Computed values

We ran PBEsol ΔSCF on r2SCAN+rVV10 geometries on a surface O atom (bonded to H and Si, and to La of the adsorbate; level with the adsorbate-free surface's top heavy atom) beside the adsorbed product of the step La-O-H* + Hf(NMe2)4 → La-O-Hf(NMe2)3* + HNMe2 (earlier: LaCp3 binds at O-H and loses Cp as CpH, then H2O replaces the grafted group's Cp with OH, releasing CpH (twice)) on α-cristobalite SiO₂(101) surface with 4.9 single silanol groups per nm² (adsorbed at an areal density of 0.61/nm²) (remark: its lab check passed, but had no case like this; the product may have lower forms) and found that its O 1s XPS binding energy referred to the vacuum level of the surface before adsorption and calibrated to a single measured peak is 538.91 eV and its O 1s BE shift from the substrate signal is 0.97 eV.
When a surface O atom (bonded to O and 3 Hf; 4.6 Å below the adsorbate-free surface's top heavy atom; one of 2 alike) beside reacted XeF2 (split into Xe (with no bond to the surface) and 2 × F (on Hf)) on amorphous HfO₂ with 6.7 OH groups/nm² (adsorbed at an areal density of 0.84/nm²) is calculated with PBEsol ΔSCF on r2SCAN+rVV10 geometries (remark: its lab check passed, but had no case like this; one small patch, and a learned potential made the glass; other products may be lower; less sure, as electrons probably drifted into a level that the hole pulls down), the O 1s XPS binding energy referred to the vacuum level of the surface before adsorption and calibrated to a single measured peak is 536.83 eV and the O 1s BE shift from the substrate signal is 2.32 eV.
We ran PBEsol ΔSCF on r2SCAN+rVV10 geometries on an O atom (bonded to H and C; accepting an H bond from O, donating an H bond to O) of intact adsorbed tBuCOOH on amorphous Al2O3 with 7.2 OH per nm² (coverage 0.90 per nm²) (remark: one small patch, and a learned potential made the glass; the surface is metastable, as it has a lower form) and found that its O 1s XPS binding energy referred to the vacuum level of the surface before adsorption and calibrated to a single measured peak is 539.06 eV and its O 1s BE shift from the substrate signal is 3.02 eV.